DFT results

Crystal & Symmetry & Case & Method & Remark & Result \\
\hline
Ge2N2O & Cmc21 & Re substituting for Ge, 12.5% Re & DFT-PBEsol & - & net spin magnetic moment per cell 1 μB; maximum spin magnetic moment on a single atom 0.402 μB \\
TiSiO$_4$ & F-43m, No. 216 & neutral V$_\text{O}$ center, 24-atom cell & DFT-r2SCAN & - & calculated max. energy gap near E$_F$ 2.842 eV; calculated occupied-unoccupied gap 2.842 eV \\
Sc$_3$As$_2$S & P-3m1, No. 164 & - & PET-MAD-S 1.6 (machine-learned potential) & - & compression modulus 85 GPa \\
Al$_3$Au$_2$RhZrHf$_2$ & Amm2, No. 38 & Ti$_\text{Zr}$ center, 1 in 4 & r²SCAN+D3(BJ)-ATM & - & mean density of states in a window of roughly ±0.4 eV centred on E$_F$ 0.476 states/eV per atom \\
Al$_3$Zn$_4$CuLa$_2$ & P-4m2, No. 115 & neutral V$_\text{Zn}$ center (site 2 of 3), 30-atom cell, from the pure elements & BLYP & doubtful: it includes the strain energy of another functional's geometry & E$_f$ 1.0 eV \\
WSSe & Pnma, No. 62 & ultrathin sheet, 1 layer & HSE06+D3(BJ) & doubtful: it includes the strain energy of another functional's geometry & formation energy from the elements -0.7 eV per atom \\
Ta$_2$Ti$_3$C$_4$ & C2/m, No. 12 & (0 0 1)-oriented surface, 13.0 Å film & DFT-HSE06 & doubtful: it includes the strain energy of another functional's geometry & surface energy σ 2.8 J/m2 \\
GaCr$_3$C & Cmcm, No. 63 & (1 1 0)-oriented surface, 5.4 Å film & DFT-r2SCAN & doubtful & magnetization M 0.2 μB per atom \\
Cd4ZnS5 & R3m & (11-20) surface, 6.1 Å film & HISS & - & ionization energy 6.8 eV \\
YSc2N & R-3m & (11-20) surface, 8.1 Å film & DFT-r2SCAN & - & work function φ 3.1 eV \\
ZnCu$_2$Sc$_3$ & P-3m1, No. 164 & neutral V$_\text{Sc}$ center (next to 4 Cu and 4 Zn), 36-atom cell & HISS & - & mean density of states in a window of roughly ±0.4 eV centred on E$_F$ 0.544 states/eV per atom \\
Ag$_5$Pd$_2$ & C2/m, No. 12 & - & DFT (LDA) & - & mean density of states in a window of roughly ±0.4 eV centred on E$_F$ 0.295 states/eV per atom \\
Sm$_3$SbO$_3$ & C2/m, No. 12 & - & DFT-HSE06 & doubtful: the k-mesh, or the interpolation on it, may be too coarse & magnetization M 2.2 μB per atom \\
4H-SnS$_2$ & - & Mn$_\text{Sn}$ center, 1 in 18 & rVV10 & - & net spin magnetic moment per cell 3 μB; maximum spin magnetic moment on a single atom 2.884 μB \\
Pt2CuZn & I4/mmm & (100) surface, 5.9 Å film & SOGGA & - & work function φ 5.1 eV \\
GaPtLa$_2$ & P2$_1$/m, No. 11 & neutral N$_\text{i}$ center, 32-atom cell & DFT-r2SCAN & - & mean density of states in a window of roughly ±0.4 eV centred on E$_F$ 0.818 states/eV per atom \\